DFT results

- potassium molybdenum oxide (K2Mo2O7) (space group No. 2): Meep, on r²SCAN with the gap of HSE06 efficiency of a flat lens's zone at 532 nm 24.2 %